formula & symmetry & case & method & remark & result \\
\hline
F5 H2 K2 Mn1 O1 & P21/m, #11 & sulfur-for-oxygen substitution, 1 in 4 & HSE06 & not the ground state & lattice parameter a 6.293 angstrom; unit-cell parameter b 8.187 angstrom; c-axis lattice parameter 6.341 angstrom; doped-site bond distance d_avg, averaged over the 2 nearest neighbours 1.352 angstrom; change in average atomic volume 2.910 % \\
Pd3 Se4 & C2/m, #12 & - & SevenNet-0 (machine-learned potential) & - & Γ-point frequency of the computational cell's topmost phonon branch 166.2 cm⁻¹ \\
Ga4 Ni1 Ti5 (110) & P4/mmm, #123 & 7.8 Å film & PBEsol & doubtful & N(E) within ~0.2 eV of E_F 1.079 states/eV per atom \\
Mg1 Ni1 Pd1 Sc1 & F-43m, #216 & neutral palladium antisite on the scandium site, 32-atom cell, from the pure elements & r2SCAN+rVV10 & - & formation energy 1.01 eV \\